Computed values

orthorhombic CN4Si2 (Aea2, orthorhombic), platinum substituting for silicon / DFT (r2SCAN) / nearest-neighbour Pt–N distance, charge state +2 1.88 Å / displacement of Pt from the lattice site in charge state +2 0.33 Å / nearest-neighbour Pt–N distance, charge state +1 1.92 Å / displacement of Pt from the lattice site in charge state +1 0.39 Å / nearest-neighbour Pt–N distance, charge state 0 2.00 Å / displacement of Pt from the lattice site in charge state 0 0.46 Å